Calculated properties

formula & symmetry & case & theory & energy of formation [eV] \\
\hline
tetragonal BiAlO$_{4}$ & No. 113 & neutral O vacancy ($\mathrm{V_{O}}$), O-rich conditions & DFT-r2SCAN & 1.28 \\
tetragonal LiCuO & No. 139 & neutral Cu vacancy ($\mathrm{V_{Cu}}$), Cu-rich conditions & DFT-PBEsol & 1.05 \\
spinel MgGa$_{2}$O$_{4}$ & No. 227 & neutral O vacancy ($\mathrm{V_{O}}$), O-rich conditions & DFT-r2SCAN & 5.91 \\
orthorhombic LiPr$_{4}$AgO$_{8}$ & No. 65 & neutral O vacancy ($\mathrm{V_{O}}$), O-rich conditions & DFT-r2SCAN & 1.82 \\
Li13AlSi2Te4 & P-4m2 & neutral Te vacancy, Te-rich & r²SCAN+rVV10 & 4.07 \\
hexagonal LiSrYbAlSbSe$_{2}$ & No. 194 & neutral Se vacancy ($\mathrm{V_{Se}}$), Se-rich conditions & DFT-r2SCAN & 5.19 \\
Mn3FeTa2N6 & P21 & neutral Ta vacancy, Ta-rich & DFT-r2SCAN & 4.56 \\
red ZnP$_{2}$ & - & neutral Zn vacancy ($\mathrm{V_{Zn}}$), Zn-rich conditions & DFT-r2SCAN & 3.46 \\
double perovskite Ca2CoTaO6 & - & neutral O vacancy (V_O), O-rich limit & DFT-r2SCAN & 4.81 \\
monoclinic Ta$_{5}$NbIr$_{4}$Pt$_{2}$Al$_{4}$Sb$_{2}$ & No. 5 & neutral Pt vacancy ($\mathrm{V_{Pt}}$), Pt-rich conditions & DFT-r2SCAN & 4.34 \\
cubic Ag$_{3}$VSe$_{4}$ & No. 215 & neutral Ag vacancy ($\mathrm{Vac_{Ag}}$), Ag-rich conditions & DFT-r2SCAN & 0.54 \\
trigonal YIn$_{2}$(BO$_{3}$)$_{3}$ & No. 165 & neutral O vacancy ($\mathrm{V_{O}}$), O-rich conditions & DFT-HSE06 & 5.81 \\
La2TaVO6 & P21/c & neutral O vacancy, O-rich & DFT-r2SCAN & 5.73 \\
tetragonal Hf$_{3}$Pt$_{12}$In & No. 123 & neutral Hf vacancy ($\mathrm{V_{Hf}}$), Hf-rich conditions & DFT-r2SCAN & 4.93 \\
Ta5Nb3C4 & P3m1 & neutral C vacancy, C-rich & DFT-r2SCAN & 3.42 \\
Zr8Rh4B19 & P-3m1 & neutral Zr vacancy, Zr-rich & DFT-r2SCAN & 4.90 \\